Calculated properties

the aqueous cleavage of the Si-Si bond of Si(NH2)3-SiH3 (a cluster model of silicon-rich nitride) by water (+3 explicit H2O, pure H2O, associative) was studied in PBE0-D3(BJ)/SMD//B3LYP-D4 (remark: this method missed its lab check; the change with temperature is unreliable), where its base-10 logarithm of the per-bond Eyring rate (s⁻¹) in neat water at 80 °C equals 1.1 and its base-10 logarithm of the per-bond Eyring rate (s⁻¹) in neat water at 160 °C equals 1.8. Within ωB97M-V/C-PCM//B3LYP-D4, the aqueous oxidation of the Al-Sb bond of AlCl2(H2O)-SbH2 (a cluster model of AlSb) by H2O2 (3 further explicit waters, etchant at 1 mol/L, multistep oxidation) (remark: this method missed its lab check; the change with temperature is unreliable; the metal has fewer neighbors than in many solids, so may react far more easily than its film; the metal may hold too few waters; ωB97M-V's barriers on metals are below measured ones) is found to have a log10 of the per-bond transition state theory rate in s⁻¹ at 80 °C in 1 M etchant of 6.3. Within ωB97M-V/C-PCM//B3LYP-D4, the aqueous cleavage of the Si-Ge bond of Si(OH)3-GeH3 (a cluster model of SiGe) by NH2O⁻ (3 further explicit waters, etchant at 1 mol/L, associative path) (remark: this method missed its lab check; the change with temperature is unreliable; ωB97M-V's barriers for Ge and SiGe are far above those from measured etch rates) is found to have a log10 of the per-bond transition state theory rate in s⁻¹ at 80 °C in 1 M etchant of 5.9. the aqueous cleavage of the Si-H bond of SiH2(CH3)-H (a cluster model of hydrogen-rich SiC or SiCO) by HF (reactants plus 3 explicit H2O, etchant conc. 1 M, direct non-adduct route) was studied in PBE0-D3(BJ)/SMD//B3LYP-D4 (remark: this method missed its lab check; the change with temperature is unreliable), where its log10 of the per-bond transition state theory rate in s⁻¹ at 80 °C in 1 M etchant equals -2.3. the aqueous cleavage of the Ti-O bond of Ti(OH)3-OTi(OH)3 (a cluster model of TiO2) by HF2⁻ (1 further explicit water, etchant at 1 mol/L, a path on which the metal first binds the new group) was studied in ωB97M-V/C-PCM//B3LYP-D4 (remark: this method missed its lab check; the change with temperature is unreliable; the metal has fewer neighbors than in many solids, so may react far more easily than its film; the metal may hold too few waters; with so few waters the barrier may be far off; ωB97M-V's barriers on metals are below measured ones; forms with a further bridge, which can be much lower, were left out), where its log10 of the per-bond transition state theory rate in s⁻¹ at 80 °C in 1 M etchant equals 4.5. Si(OH)2F–CH3 + HF·H3O⁺ (aqueous Si–C cleavage, low-k OSG cluster model) (3 more waters included explicitly, 1 mol dm⁻³ etchant with its components already associated, proceeds associatively) was studied in PBE0-D3(BJ)/SMD//B3LYP-D4 (remark: this method missed its lab check; the change with temperature is unreliable), where its lg(k/s⁻¹) per bond from Eyring theory at 80 °C and c(preassociated etchant) = 1 mol/L equals -10.9. Within r²SCAN-D4/SMD//B3LYP-D4, the aqueous-phase hydrolysis of the W-O linkage by H3O⁺ in the WO2(OH)-OWO2OH cluster representing WO3 (with 6 extra water molecules treated explicitly, 1 mol L⁻¹ etchant, via hydrolysis) (remark: this method missed its lab check; the change with temperature is unreliable; the metal has fewer neighbors than in many solids, so may react far more easily than its film; the metal may hold too few waters; ωB97M-V's barriers on metals are below measured ones; forms with a further bridge, which can be much lower, were left out) is found to have a log10 of the per-bond transition state theory rate in s⁻¹ at 80 °C in 1 M etchant of 4.8 and a log10 of the per-bond transition state theory rate in s⁻¹ at 160 °C in 1 M etchant of 6.3. Within DLPNO-CCSD(T)/CBS//B3LYP-D4 plus ωB97M-V/SMD solvation, the aqueous reaction Si(OH)3-NH2 + HF2⁻ (Si–N scission, SiN_x cluster model) (extra explicit waters: 4, etchant: 1 M, mechanism: associative) (remark: this method missed its lab check; the change with temperature is unreliable; ωB97M-V's Si-N barriers are far below those from measured etch rates) is found to have a log10 of the per-bond transition state theory rate in s⁻¹ at 80 °C in 1 M etchant of 6.5. the aqueous cleavage of the In-O bond of In(OH)2(H2O)-OIn(OH)2(H2O) (a cluster model of In2O3) by HF2⁻ with NH4⁺ (3 further explicit waters, etchant at 1 mol/L, its parts already together, a path on which the metal first binds the new group) was studied in LC-ωPBE-D3(BJ)/SMD//B3LYP-D4 (remark: this method missed its lab check; the change with temperature is unreliable; the metal has fewer neighbors than in many solids, so may react far more easily than its film; the metal may hold too few waters; ωB97M-V's barriers on metals are below measured ones; forms with a further bridge, which can be much lower, were left out), where its lg(k/s⁻¹) per bond from Eyring theory at 80 °C and c(preassociated etchant) = 1 mol/L equals 4.6. the aqueous cleavage of the Ge-Ge bond of Ge(OH)F2-GeH3 (a cluster model of germanium) by F⁻ (3 further explicit waters, etchant at 1 mol/L, associative path) was studied in LC-ωPBE-D3(BJ)/SMD//B3LYP-D4 (remark: this method missed its lab check; the change with temperature is unreliable; B3LYP-D4 and ωB97M-V disagree, so the saddle may be misplaced; ωB97M-V's barriers for Ge and SiGe are far above those from measured etch rates), where its log10 of the per-bond transition state theory rate in s⁻¹ at 80 °C in 1 M etchant equals -12.8. the OH⁻-mediated scission of the Si–O bond of the SiO2 cluster model Si(OSiH3)(OH)2-OH in water (extra explicit waters: 3, etchant: 1 M, mechanism: associative) was studied in PBE0-D3(BJ)/SMD//B3LYP-D4 (remark: this method missed its lab check; the change with temperature is unreliable), where its log10 of the per-bond transition state theory rate in s⁻¹ at 80 °C in 1 M etchant equals 3.5. Within ωB97M-V/C-PCM//B3LYP-D4, the aqueous cleavage of the Si-O bond of Si(OH)2F-OSiH3 (a cluster model of SiO2) by HF2⁻ (no further explicit waters, etchant at 1 mol/L, associative path) (remark: this method missed its lab check; the change with temperature is unreliable; with so few waters the barrier may be far off) is found to have a log10 of the per-bond transition state theory rate in s⁻¹ at 80 °C in 1 M etchant of 7.3. Within PBE0-D3(BJ)/SMD//B3LYP-D4, the aqueous cleavage of the Ge-S bond of GeH2(OH)-SGeH3 (a cluster model of GeS2) by water (3 further explicit waters, in pure water, associative path) (remark: this method missed its lab check; the change with temperature is unreliable; rough, as its top isn't a saddle) is found to have a base-10 logarithm of the per-bond Eyring rate (s⁻¹) in neat water at 80 °C of -0.8 and a base-10 logarithm of the per-bond Eyring rate (s⁻¹) in neat water at 160 °C of 0.0. Within ωB97M-V/C-PCM//B3LYP-D4, the aqueous cleavage of the Si-O bond of Si(CH3)(OH)2-OSiH3 (a cluster model of a low-k organosilicate) by acetic acid (extra explicit waters: 3, etchant: 1 M, mechanism: associative) (remark: this method missed its lab check; the change with temperature is unreliable) is found to have a log10 of the per-bond transition state theory rate in s⁻¹ at 80 °C in 1 M etchant of -1.2. Within ωB97M-V/C-PCM//B3LYP-D4, the aqueous oxidation of the In-P bond of In(OH)2(H2O)-PH2 (a cluster model of InP) by H2O2 (2 further explicit waters, etchant at 1 mol/L, multistep oxidation) (remark: this method missed its lab check; the change with temperature is unreliable; B3LYP-D4 and ωB97M-V disagree, so the saddle may be misplaced; probably too high, as this functional overestimates saddles with a long O-O bond; the metal has fewer neighbors than in many solids, so may react far more easily than its film; the metal may hold too few waters; ωB97M-V's barriers on metals are below measured ones) is found to have a log10 of the per-bond transition state theory rate in s⁻¹ at 80 °C in 1 M etchant of -5.8. the aqueous-phase hydrolysis of the Al-N linkage by H3O⁺ in the AlCl2(H2O)-NHAl(OH)2(H2O) cluster representing AlN (with 3 extra water molecules treated explicitly, 1 mol L⁻¹ etchant, via hydrolysis) was studied in r²SCAN-D4/SMD//B3LYP-D4 (remark: this method missed its lab check; the change with temperature is unreliable; the metal has fewer neighbors than in many solids, so may react far more easily than its film; the metal may hold too few waters; ωB97M-V's barriers on metals are below measured ones; forms with a further bridge, which can be much lower, were left out), where its log10 of the per-bond transition state theory rate in s⁻¹ at 80 °C in 1 M etchant equals 6.3 and its log10 of the per-bond transition state theory rate in s⁻¹ at 160 °C in 1 M etchant equals 6.8.